W at the Σ9 symmetric tilt GB in bcc Mo with boundary plane (114) and tilt axis [1-10], substituting for Mo, 1.19 solute atoms per nm²; r2SCAN + Landauer transport (remark: this method missed its lab check on pure metals' clean boundaries; the solute hardly binds there; the solute's site lies off the boundary plane; may not be converged); specific resistance added to the clean boundary's 0.002 fΩ m²; specific resistance 0.893 fΩ m²; mean electron reflection probability 52.3 %; Landauer conductance per area 0.5858 ×10¹⁵ S/m²
O interstitial solute at the 70° (10 -6 -4 1)/(8 -6 -2 -9) asymmetric GB in hcp-Ru, site ranked 3 of 137 from the most stable by a learned potential, 0.99 solute atoms per nm²; r2SCAN + Landauer transport (remark: this method missed its lab check on pure metals' clean boundaries); specific resistance added to the clean boundary's 0.010 fΩ m²; specific resistance 0.770 fΩ m²; mean electron reflection probability (incident from the (10 -6 -4 1) grain) 51.9 %; mean electron reflection probability (incident from the (8 -6 -2 -9) grain) 57.7 %; Landauer conductance per area 0.7126 ×10¹⁵ S/m²
Ta substituting for Ni at the Σ3 (112)[1-10] symmetric tilt grain boundary in CsCl-type NiAl, 1.24 solute atoms per nm²; r2SCAN + Landauer transport (remark: this method missed its lab check on pure metals' clean boundaries; may not be converged); specific resistance added to the clean boundary's 0.349 fΩ m²; specific resistance 0.639 fΩ m²; mean electron reflection probability 40.1 %; Landauer conductance per area 0.6266 ×10¹⁵ S/m²
CsCl-type RuAl bicrystal with Al-for-Ru substitution at its Σ5 (210)[001] symmetric tilt boundary, 2.51 solute atoms per nm²; PBEsol + Landauer transport (remark: the same calculation in r2SCAN missed its lab check on pure metals' clean boundaries; may not be converged); specific resistance added to the clean boundary's 0.58 fΩ m²; specific resistance 2.28 fΩ m²; mean electron reflection probability 75.3 %; Landauer conductance per area 0.3307 ×10¹⁵ S/m²
chlorine at a coherent Σ3 (111)[1-10] twin boundary in face-centered cubic copper, substituting for Cu, 3.01 solute atoms per nm²; PBEsol + Landauer transport (remark: the same calculation in r2SCAN missed its lab check on pure metals' clean boundaries; the solute hardly binds there; the solute's site lies off the boundary plane; may not be converged); specific resistance added to the clean boundary's 0.456 fΩ m²; specific resistance 0.483 fΩ m²; mean electron reflection probability 35.0 %; Landauer conductance per area 0.7242 ×10¹⁵ S/m²
Sn-decorated Σ5 (310)[001] symmetric tilt GB in face-centred cubic Rh, substituting for Rh, 4.38 solute atoms per nm²; LAK + Landauer transport (remark: the same calculation in r2SCAN missed its lab check on pure metals' clean boundaries; the solute changed the boundary's structure; may not be converged); specific resistance added to the clean boundary's 0.122 fΩ m²; specific resistance 0.624 fΩ m²; mean electron reflection probability 59.8 %; Landauer conductance per area 0.9575 ×10¹⁵ S/m²